compound; space group; system; method; magnetic moment of Cd in the lowest-energy state [Bohr magnetons]; ΔV_rel (ground state) [Å^3]; d_min(Cd-Si) in the lowest-energy configuration [Å]; d_min(Cd-Ti) in the lowest-energy configuration [Å]
Ti₅Si₃ (pentatitanium trisilicide); #193; cadmium diffusing by the vacancy mechanism, Ti-site substitutional–vacancy pair, vacancy also on the Ti site; DFT (r2SCAN); 0; -1.7; 2.63; 3.03